First-principles data

[GGA-PBE] B32 LiGa, (001) plane strained biaxially by -3%, remaining dimensions unchanged: strain energy per atom = 8.457 meV per atom, average in-plane normal stress (+ tensile, − compressive) = -3.292 GPa
[MACE-MPA-0 (machine-learned potential)] ordered Si0.5Ge0.5 (P-6m2, hexagonal), (0001)-plane biaxial strain: +1.2%: strain energy per atom = 3.451 meV per atom, average in-plane normal stress (+ tensile, − compressive) = 2.057 GPa